Compound & Space group & Case & Method & Remark & Result \\
\hline
Ti$_4$Pt$_3$NiGe$_4$ & R3m, rhombohedral & -1.5% biaxial strain in the (0001) plane & r2SCAN & - & unit-cell parameter a 4.091 Å; unit cell dimension c 41.20 Å; ρ 9.390 g cm⁻³; mean nearest-neighbor separation 2.495 Å; minimum first-shell coordination distance d$_{min}$ of Ni 2.411 Å; maximum distance from Ni to its first-shell neighbors 2.487 Å \\
MnFeCo2Ni4 & C2/m & - & PET-OMat-S (machine-learned potential) & - & G$_{Hill}$ 87.43 GPa; Young's modulus (Voigt–Reuss–Hill average) 226.3 GPa; Poisson's ratio from the Hill-averaged bulk and shear moduli 0.294; longitudinal wave speed c$_L$ in a polycrystal 5.887 km s⁻¹; transverse wave speed c$_T$ in a polycrystalline solid 3.178 km s⁻¹; elastic Debye temperature θ$_D$ 473.3 K \\
MgZnHf$_2$O$_6$ & R3, rhombohedral & - & LDA & - & ρ 8.147 g cm⁻³; mean nearest-neighbor separation 2.014 Å; unit-cell parameter a 5.259 Å; unit cell dimension c 13.86 Å; mean bond length between the Hf site and its 6 nearest neighbours 2.075 Å \\
InGa$_2$Al$_3$N$_6$ & P3m1, trigonal & - & HSE06@PBE & - & calculated band gap E$_g$ 2.2 eV \\
Y$_2$ScGaN$_4$ & R$\bar{3}$m, rhombohedral & -4.5% uniaxial strain along [1-100] & r2SCAN & doubtful & average electron effective mass 0.41 m_e \\
tetragonal BaTiO$_3$ & - & -1% uniaxial strain along [001] & rigid-ion Morse (force field) & doubtful & lowest zone-centre optic mode frequency (negative when imaginary) 192.3 cm-1 \\
Ga$_3$Al$_5$As$_8$ & P3m1, trigonal & P3m1 order with 38% unlike pairs & PBE & - & ΔE relative to the P3m1 ordered structure (25% unlike pairs) 0.521 meV/atom \\
Ga3AlN2As2 & Cmm2 & -2% biaxial strain in the (001) plane & MACE-MPA-0 (machine-learned potential) & doubtful: it relaxed to a cell whose proportions differ from the given one's by over 8% & volume per atom 16 Å³/atom \\
Ga$_6$Al$_2$NP$_7$ & Pm, monoclinic & -0.8% biaxial strain in the (100) plane & MACE-MPA-0+D3(BJ) (machine-learned potential) & - & strain-induced change in total energy 1.233 meV/atom; mean in-plane normal stress in the tension-positive convention -1.312 GPa \\
La$_2$PtAlPb$_2$ & Imm2, orthorhombic & - & PET-OMAD-S (machine-learned potential) & - & formation energy per atom -0.5 eV per atom \\
Ru$_2$Si & Pnma, orthorhombic & +2% biaxial strain in the (100) plane & r2SCAN & - & density of states within about 0.4 eV of the Fermi energy 0.771 states/eV per atom; strain-induced change in total energy 15.52 meV/atom; mean in-plane normal stress in the tension-positive convention 9.268 GPa \\
Mg$_2$Cd$_2$Se$_3$Te & Cm, monoclinic & +2.4% biaxial strain in the (001) plane, other dimensions held & PBE+D3(BJ) & - & strain-induced change in total energy 10.07 meV/atom; mean in-plane normal stress in the tension-positive convention 2.270 GPa \\